Relaxed structures from a DFT study of interstitial H at the Sb core of the 90° Shockley partial in GaSb (F-43m)

They can include metastable forms and reference structures, such as a clean host or a free molecule. Learned potentials proposed many of the starting structures, and made any amorphous part.

The defect in the dipole's cell (Ga288HSb288, net moment 1 μB), relaxed in r2SCAN:
577
Lattice="21.2393 -21.3152 0.0118 23.7565 21.3152 -0.032 0 0 17.3492" pbc="T T T"
Sb 22.139 -18.206 0.008
Ga 24.612 -17.31 0.009
Sb 24.499 -14.654 0.006
Ga 19.511 -13.737 0.008
Ga 26.965 -13.721 0.001
Sb 11.886 -11.096 0.019
Sb 19.459 -11.076 0.007
Sb 26.925 -11.081 -0.001
Ga 21.966 -10.201 0.003
Sb 29.426 -7.57 -0.005
Sb 21.985 -7.543 0.006
Ga 24.491 -6.658 0.001
Ga 31.919 -6.71 0.016
Ga 9.304 -6.622 0.017
Ga 16.985 -6.643 -0.001
Sb 31.961 -4.061 0.018
Sb 39.204 -4.09 -0.015
Sb 9.213 -3.958 0.018
Sb 24.596 -3.998 -0.001
Ga 4.15 -3.103 0.017
Ga 19.651 -3.106 0
Ga 27.103 -3.106 -0.01
Sb 20.002 -0.459 0.001
Ga 1.237 0.45 0.033
Sb 22.841 3.105 -0.003
Sb 15.516 3.233 -0.001
Ga 32.962 3.921 -0.006
Ga 25.363 4.011 -0.005
Ga 17.992 4.057 0.001
Sb 33.104 6.607 0.029
Sb 18.066 6.689 0.005
Sb 25.496 6.668 -0.002
Ga 28.019 7.546 0
Ga 35.651 7.523 -0.006
Ga 20.549 7.568 -0.002
Sb 13.128 10.181 -0.017
Sb 20.574 10.214 0.002
Sb 28.062 10.21 -0.002
Ga 15.609 11.049 0.027
Ga 23.06 11.11 -0.007
Ga 30.58 11.096 0.012
Sb 23.023 13.765 -0.01
Sb 30.556 13.766 -0.005
Ga 18.052 14.583 -0.011
Ga 25.515 14.656 -0.012
Sb 25.411 17.313 -0.019
Ga 20.405 18.183 -0.017
Sb 3.777 -0.448 0.098
Ga 8.602 0.427 0.077
Sb 15.583 13.686 0.07
Ga 34.459 -3.25 0.196
Ga 14.946 0.674 0.341
Sb 34.958 -0.666 0.708
Ga 12.658 0.661 1.339
Sb 37.607 -0.625 1.926
Sb 13.226 -3.861 2.002
Sb 11.88 3.152 2.023
Sb 30.631 -11.101 2.144
Ga 13.175 -6.549 2.094
Ga 15.855 -3.046 2.142
Sb 30.964 -0.598 2.122
Ga 26.263 0.457 2.095
Ga 42.523 0.477 2.137
H 35.78 3.311 2.149
Ga 37.285 3.995 2.123
Ga 7.04 4.053 2.12
Ga 14.289 4.146 2.133
Ga 9.423 7.587 2.096
Ga 24.123 18.195 2.147
Sb 18.418 -18.185 2.173
Ga 20.903 -17.293 2.18
Sb 20.766 -14.641 2.175
Sb 28.197 -14.624 2.152
Ga 23.256 -13.76 2.172
Ga 15.718 -13.735 2.178
Sb 15.686 -11.064 2.169
Sb 23.202 -11.107 2.17
Ga 33.13 -10.289 2.16
Ga 10.625 -10.164 2.192
Ga 18.204 -10.18 2.179
Ga 25.689 -10.218 2.171
Sb 33.115 -7.663 2.167
Sb 25.698 -7.571 2.17
Sb 10.636 -7.467 2.179
Sb 18.223 -7.515 2.186
Ga 28.188 -6.708 2.161
Ga 20.749 -6.647 2.178
Sb 28.25 -4.062 2.162
Sb 5.457 -3.969 2.195
Sb 20.863 -3.987 2.184
Ga 30.735 -3.236 2.184
Ga 37.996 -3.245 2.169
Ga 23.387 -3.092 2.169
Ga 7.964 -3.023 2.23
Sb 16.409 -0.431 2.243
Sb 23.715 -0.443 2.152
Ga 18.898 0.447 2.202
Ga 5.089 0.455 2.249
Sb 4.607 3.099 2.168
Sb 19.142 3.102 2.172
Sb 26.614 3.104 2.154
Ga 21.635 4.003 2.17
Ga 29.18 3.967 2.164
Sb 29.29 6.64 2.164
Sb 36.968 6.644 2.152
Sb 21.761 6.658 2.167
Sb 14.354 6.756 2.168
Ga 31.835 7.503 2.207
Ga 16.847 7.562 2.175
Ga 24.259 7.563 2.167
Sb 16.856 10.194 2.189
Sb 24.303 10.222 2.166
Sb 31.869 10.199 2.178
Ga 19.33 11.091 2.171
Ga 26.808 11.115 2.165
Sb 19.29 13.737 2.17
Sb 26.788 13.778 2.161
Ga 21.764 14.637 2.161
Ga 29.296 14.681 2.167
Sb 21.655 17.29 2.15
Sb 23.781 20.854 2.157
Ga 35.587 -6.809 2.278
Sb 33.773 2.86 2.293
Sb 35.557 -4.177 2.381
Sb 7.679 -0.36 2.415
Ga 33.375 0.296 2.605
Sb 12.668 -0.382 3.869
Ga 12.078 -2.976 4.226
Sb 41.239 -0.46 4.244
Ga 38.674 0.473 4.202
Ga 10.677 4.105 4.221
Sb 10.661 6.733 4.249
Sb 22.147 -18.203 4.35
Sb 24.491 -14.658 4.343
Sb 17 -14.638 4.342
Ga 19.506 -13.751 4.345
Ga 26.968 -13.771 4.337
Sb 19.46 -11.092 4.342
Sb 26.91 -11.127 4.336
Ga 29.391 -10.261 4.321
Ga 14.401 -10.155 4.328
Ga 21.966 -10.213 4.341
Sb 21.989 -7.555 4.34
Sb 29.377 -7.631 4.331
Sb 14.412 -7.462 4.303
Ga 31.877 -6.862 4.337
Ga 24.489 -6.661 4.338
Sb 31.866 -4.249 4.334
Sb 24.594 -4.005 4.335
Ga 19.616 -3.084 4.35
Ga 27.096 -3.117 4.333
Sb 27.348 -0.462 4.314
Ga 29.834 0.427 4.263
Ga 1.255 0.459 4.327
Sb 15.435 3.098 4.276
Sb 22.855 3.105 4.335
Sb 38.425 3.122 4.342
Sb 8.212 3.225 4.323
Ga 17.919 3.985 4.335
Ga 25.378 4.007 4.328
Ga 40.924 4.019 4.332
Sb 18.035 6.639 4.341
Sb 25.511 6.671 4.33
Ga 20.523 7.534 4.334
Ga 35.654 7.505 4.332
Ga 13.132 7.599 4.335
Ga 28.036 7.561 4.33
Sb 13.121 10.221 4.341
Sb 20.56 10.187 4.334
Sb 28.088 10.234 4.328
Ga 23.045 11.094 4.335
Ga 30.611 11.144 4.337
Sb 23.011 13.75 4.33
Sb 30.621 13.832 4.328
Ga 18.053 14.604 4.346
Ga 25.501 14.642 4.326
Sb 25.387 17.297 4.318
Ga 20.412 18.204 4.314
Ga 24.62 -17.306 4.35
Sb 11.887 -11.108 4.352
Ga 16.959 -6.605 4.354
Ga 9.389 -6.5 4.357
Sb 39.216 -4.062 4.357
Sb 17.043 -3.933 4.364
Sb 9.413 -3.791 4.359
Ga 4.116 -3.118 4.351
Sb 3.762 -0.459 4.351
Sb 19.981 -0.438 4.424
Ga 15.151 0.427 4.391
Ga 22.528 0.455 4.362
Sb 30.355 3.053 4.389
Sb 33.1 6.593 4.4
Ga 15.621 11.034 4.366
Sb 15.604 13.661 4.407
Ga 34.276 -3.302 4.55
Ga 32.946 3.907 4.545
Ga 8.792 0.658 4.69
Sb 33.767 -0.719 5.076
Ga 11.074 0.648 5.693
Sb 31.126 -0.689 6.275
Sb 37.661 -0.495 6.422
Ga 42.504 0.458 6.421
Sb 11.823 3.137 6.369
Ga 9.435 7.57 6.44
Sb 18.414 -18.2 6.531
Ga 20.9 -17.303 6.528
Sb 20.758 -14.648 6.518
Sb 28.196 -14.617 6.521
Ga 23.252 -13.767 6.516
Ga 15.721 -13.739 6.507
Sb 15.681 -11.069 6.493
Sb 23.198 -11.111 6.513
Sb 30.635 -11.109 6.487
Ga 33.121 -10.257 6.523
Ga 10.626 -10.169 6.52
Ga 18.203 -10.195 6.507
Ga 25.686 -10.223 6.503
Sb 25.695 -7.575 6.507
Sb 33.11 -7.632 6.533
Sb 10.635 -7.473 6.522
Sb 18.23 -7.534 6.504
Ga 20.753 -6.658 6.507
Ga 28.187 -6.72 6.502
Ga 13.17 -6.552 6.493
Sb 28.24 -4.078 6.506
Sb 5.43 -4.005 6.509
Sb 20.869 -4.001 6.504
Sb 13.215 -3.862 6.482
Ga 30.728 -3.29 6.484
Ga 37.957 -3.163 6.504
Ga 7.924 -3.051 6.507
Ga 23.393 -3.104 6.507
Sb 23.731 -0.456 6.522
Ga 26.233 0.473 6.506
Sb 4.607 3.111 6.51
Sb 19.118 3.092 6.508
Sb 26.574 3.117 6.519
Ga 14.305 4.003 6.46
Ga 21.626 3.99 6.501
Ga 29.111 4.004 6.524
Ga 37.058 3.998 6.506
Ga 7.052 4.064 6.52
Sb 14.333 6.652 6.483
Sb 21.754 6.651 6.503
Sb 29.279 6.667 6.508
Sb 36.964 6.663 6.503
Ga 16.817 7.526 6.51
Ga 24.257 7.548 6.499
Ga 31.822 7.544 6.538
Sb 16.843 10.168 6.533
Sb 24.3 10.208 6.5
Sb 31.861 10.225 6.514
Ga 19.324 11.063 6.502
Ga 26.805 11.097 6.498
Sb 19.297 13.709 6.499
Sb 26.775 13.758 6.493
Ga 21.762 14.645 6.496
Ga 29.281 14.652 6.491
Sb 21.657 17.303 6.488
Ga 24.13 18.206 6.487
Sb 23.809 20.868 6.464
Ga 35.597 -6.807 6.583
Ga 15.807 -3.005 6.556
Sb 7.338 -0.436 6.613
Ga 4.859 0.45 6.558
Ga 18.668 0.452 6.583
Sb 34.525 3.067 6.626
Sb 35.565 -4.178 6.651
Sb 16.067 -0.346 6.739
Ga 35.229 0.492 6.928
Sb 11.073 -0.414 8.201
Ga 38.897 0.437 8.548
Sb 14.445 -7.516 8.639
Ga 11.71 -3.006 8.552
Sb 27.538 -0.459 8.6
Sb 41.383 -0.464 8.622
Ga 30.123 0.449 8.551
Sb 30.465 3.091 8.635
Ga 10.695 4.085 8.556
Sb 10.654 6.71 8.607
Ga 13.137 7.553 8.648
Sb 22.147 -18.207 8.695
Ga 24.618 -17.309 8.69
Sb 24.502 -14.653 8.683
Sb 16.984 -14.637 8.683
Ga 19.496 -13.75 8.686
Ga 26.966 -13.72 8.677
Sb 11.884 -11.096 8.694
Sb 19.45 -11.087 8.683
Sb 26.927 -11.079 8.675
Ga 14.409 -10.194 8.667
Ga 21.959 -10.207 8.681
Ga 29.418 -10.212 8.655
Sb 29.428 -7.568 8.671
Sb 21.984 -7.547 8.682
Ga 24.491 -6.658 8.678
Ga 31.919 -6.708 8.693
Ga 9.304 -6.622 8.691
Ga 16.983 -6.646 8.675
Sb 31.963 -4.058 8.693
Sb 39.202 -4.095 8.651
Sb 9.213 -3.958 8.692
Sb 17.099 -3.986 8.67
Sb 24.603 -3.997 8.679
Ga 4.149 -3.104 8.693
Ga 19.648 -3.108 8.677
Ga 27.113 -3.101 8.672
Sb 19.998 -0.461 8.679
Ga 1.236 0.448 8.711
Ga 22.508 0.457 8.665
Sb 8.28 3.105 8.656
Sb 22.833 3.105 8.68
Sb 38.354 3.065 8.668
Sb 15.514 3.233 8.672
Ga 33.075 3.911 8.74
Ga 25.351 4.014 8.686
Ga 40.856 4.019 8.659
Ga 17.988 4.058 8.674
Sb 33.1 6.605 8.697
Sb 18.065 6.69 8.68
Sb 25.496 6.67 8.675
Ga 28.021 7.55 8.678
Ga 35.632 7.525 8.668
Ga 20.548 7.57 8.672
Sb 13.129 10.179 8.658
Sb 20.573 10.216 8.677
Sb 28.062 10.213 8.675
Ga 15.611 11.045 8.702
Ga 23.059 11.112 8.667
Ga 30.58 11.097 8.687
Sb 15.584 13.681 8.745
Sb 23.022 13.767 8.665
Sb 30.556 13.766 8.67
Ga 18.052 14.579 8.659
Ga 25.514 14.657 8.663
Sb 25.409 17.314 8.657
Ga 20.4 18.186 8.657
Sb 3.777 -0.449 8.775
Ga 8.603 0.427 8.752
Ga 34.463 -3.262 8.863
Ga 14.944 0.674 9.015
Sb 34.98 -0.68 9.36
Ga 12.657 0.661 10.013
Sb 37.618 -0.651 10.591
Sb 13.225 -3.862 10.677
Sb 11.88 3.152 10.697
Sb 18.396 -18.191 10.848
Sb 20.764 -14.641 10.85
Sb 28.201 -14.624 10.827
Ga 23.257 -13.756 10.847
Sb 15.656 -11.107 10.845
Sb 23.207 -11.101 10.845
Sb 30.633 -11.101 10.819
Ga 33.131 -10.29 10.835
Ga 25.696 -10.205 10.846
Sb 33.116 -7.664 10.841
Sb 25.716 -7.554 10.844
Ga 28.21 -6.677 10.837
Ga 13.173 -6.55 10.768
Sb 28.299 -4.02 10.838
Ga 38 -3.265 10.842
Ga 23.386 -3.095 10.844
Ga 15.852 -3.046 10.816
Sb 31.097 -0.501 10.799
Sb 23.718 -0.445 10.827
Ga 26.268 0.46 10.77
Ga 42.509 0.472 10.813
Sb 4.621 3.098 10.841
Sb 19.133 3.103 10.847
Sb 26.628 3.106 10.828
Ga 36.941 3.861 10.834
Ga 21.622 4.006 10.845
Ga 29.204 3.966 10.835
Ga 7.051 4.054 10.794
Ga 14.289 4.146 10.807
Sb 29.295 6.641 10.837
Sb 36.891 6.57 10.828
Sb 21.759 6.661 10.842
Sb 14.355 6.755 10.843
Ga 9.426 7.588 10.77
Ga 24.258 7.567 10.842
Sb 24.302 10.225 10.84
Ga 19.329 11.092 10.846
Ga 26.807 11.118 10.84
Sb 19.288 13.739 10.845
Sb 26.787 13.78 10.835
Ga 21.762 14.639 10.836
Ga 29.296 14.681 10.841
Sb 21.649 17.291 10.825
Ga 24.119 18.195 10.822
Sb 23.773 20.853 10.833
Ga 20.889 -17.293 10.854
Ga 15.666 -13.795 10.852
Ga 10.624 -10.163 10.867
Ga 18.181 -10.208 10.854
Sb 10.635 -7.466 10.854
Sb 18.212 -7.535 10.861
Ga 20.74 -6.659 10.853
Sb 5.458 -3.97 10.869
Sb 20.86 -3.996 10.859
Ga 30.793 -3.159 10.863
Ga 7.965 -3.023 10.905
Sb 16.405 -0.432 10.918
Ga 18.893 0.448 10.877
Ga 5.092 0.454 10.924
Ga 31.84 7.505 10.88
Ga 16.847 7.562 10.85
Sb 16.856 10.194 10.866
Sb 31.869 10.2 10.853
Ga 35.588 -6.813 10.953
Sb 34.288 3.01 10.966
Sb 35.557 -4.181 11.053
Sb 7.681 -0.361 11.089
Ga 33.545 0.444 11.282
Sb 12.667 -0.382 12.544
Ga 12.077 -2.975 12.9
Sb 41.225 -0.461 12.922
Ga 29.865 0.447 12.919
Ga 38.648 0.453 12.88
Ga 10.68 4.104 12.897
Sb 10.662 6.732 12.924
Sb 22.161 -18.203 13.008
Ga 24.631 -17.304 13.016
Sb 16.982 -14.65 13.014
Sb 24.496 -14.656 13.015
Ga 19.495 -13.761 13.016
Ga 26.972 -13.768 13.009
Sb 11.885 -11.106 13.028
Sb 19.453 -11.1 13.015
Sb 26.914 -11.122 13.009
Ga 29.395 -10.254 12.993
Ga 14.398 -10.158 13.002
Ga 21.962 -10.216 13.013
Sb 21.99 -7.557 13.013
Sb 29.383 -7.623 13.004
Sb 14.41 -7.465 12.976
Ga 31.883 -6.851 13.009
Ga 24.492 -6.659 13.01
Ga 16.957 -6.608 13.026
Ga 9.388 -6.5 13.032
Sb 31.879 -4.235 13.007
Sb 39.212 -4.065 13.039
Sb 24.604 -4.003 13.006
Sb 17.041 -3.936 13.036
Sb 9.413 -3.79 13.034
Ga 4.116 -3.119 13.025
Ga 19.612 -3.085 13.022
Ga 27.108 -3.11 13.002
Sb 3.761 -0.46 13.024
Sb 27.376 -0.456 12.977
Ga 1.254 0.457 13
Ga 22.524 0.455 13.031
Sb 15.433 3.099 12.952
Sb 22.849 3.106 13.003
Sb 30.43 3.062 13.033
Sb 38.324 3.098 12.99
Sb 8.216 3.225 12.999
Ga 17.915 3.986 13.011
Ga 25.37 4.009 12.988
Ga 40.854 4.005 12.978
Sb 18.035 6.639 13.017
Sb 25.512 6.673 13.001
Ga 20.521 7.537 13.009
Ga 35.634 7.509 13.008
Ga 13.133 7.598 13.01
Ga 28.038 7.563 13.001
Sb 13.123 10.22 13.016
Sb 20.558 10.189 13.009
Sb 28.087 10.236 13.001
Ga 15.621 11.035 13.043
Ga 23.044 11.095 13.01
Ga 30.611 11.144 13.011
Sb 23.01 13.751 13.005
Sb 30.621 13.832 13.002
Ga 18.052 14.602 13.024
Ga 25.501 14.642 13.001
Sb 25.386 17.297 12.992
Ga 20.407 18.203 12.99
Sb 19.978 -0.439 13.096
Ga 15.149 0.428 13.066
Ga 33.061 3.899 13.146
Sb 33.095 6.594 13.081
Sb 15.602 13.662 13.085
Ga 34.287 -3.286 13.22
Ga 8.793 0.657 13.365
Sb 33.796 -0.691 13.743
Ga 11.074 0.648 14.369
Sb 31.142 -0.676 14.937
Sb 11.823 3.136 15.046
Sb 37.659 -0.496 15.119
Ga 42.501 0.455 15.094
Ga 14.305 4.003 15.138
Ga 29.116 4.002 15.146
Ga 9.435 7.571 15.113
Sb 23.807 20.867 15.137
Sb 18.426 -18.2 15.154
Ga 20.909 -17.302 15.171
Sb 20.76 -14.647 15.186
Sb 28.196 -14.616 15.194
Ga 23.253 -13.765 15.186
Ga 15.723 -13.737 15.183
Sb 15.682 -11.068 15.167
Sb 23.2 -11.109 15.185
Sb 30.636 -11.108 15.16
Ga 33.121 -10.256 15.195
Ga 10.626 -10.168 15.197
Ga 18.204 -10.194 15.181
Ga 25.688 -10.22 15.175
Sb 25.699 -7.572 15.18
Sb 33.11 -7.631 15.204
Sb 10.635 -7.472 15.196
Sb 18.231 -7.533 15.176
Ga 20.754 -6.658 15.179
Ga 28.191 -6.714 15.175
Ga 13.17 -6.552 15.166
Sb 28.248 -4.071 15.178
Sb 5.43 -4.005 15.183
Sb 20.87 -4.001 15.174
Sb 13.215 -3.862 15.155
Ga 30.738 -3.278 15.156
Ga 37.957 -3.163 15.189
Ga 7.924 -3.051 15.181
Ga 23.394 -3.103 15.174
Ga 15.807 -3.005 15.229
Sb 23.734 -0.455 15.186
Ga 4.86 0.45 15.23
Ga 26.236 0.473 15.16
Sb 4.607 3.112 15.181
Sb 19.118 3.092 15.182
Sb 26.578 3.117 15.166
Ga 21.627 3.99 15.172
Ga 37.063 3.999 15.205
Ga 7.052 4.064 15.194
Sb 14.333 6.652 15.159
Sb 21.754 6.651 15.176
Sb 29.279 6.665 15.179
Sb 36.966 6.663 15.172
Ga 16.817 7.527 15.186
Ga 24.257 7.548 15.171
Ga 31.821 7.544 15.217
Sb 16.843 10.169 15.209
Sb 24.3 10.208 15.174
Sb 31.861 10.225 15.189
Ga 19.324 11.064 15.179
Ga 26.805 11.096 15.172
Sb 19.297 13.71 15.177
Sb 26.775 13.758 15.167
Ga 21.762 14.644 15.171
Ga 29.281 14.652 15.165
Sb 21.657 17.302 15.162
Ga 24.13 18.205 15.161
Ga 35.594 -6.799 15.259
Sb 35.56 -4.167 15.331
Sb 7.338 -0.436 15.287
Ga 18.667 0.452 15.256
Sb 34.53 3.069 15.322
Sb 16.066 -0.346 15.413
Ga 35.227 0.493 15.628
Sb 11.073 -0.414 16.877
Ga 11.711 -3.006 17.227
Ga 30.101 0.433 17.211
Ga 38.913 0.441 17.232
Ga 10.691 4.085 17.232
Ga 14.412 -10.189 17.34
Ga 29.417 -10.214 17.328
Sb 14.446 -7.512 17.311
Sb 17.101 -3.983 17.342
Sb 27.519 -0.464 17.264
Sb 41.392 -0.468 17.302
Ga 22.513 0.458 17.332
Sb 8.275 3.105 17.332
Sb 30.393 3.082 17.285
Sb 38.489 3.086 17.29
Ga 40.951 4.04 17.295
Sb 10.653 6.711 17.281
Ga 13.136 7.554 17.323
Sb 17.007 -14.62 17.354
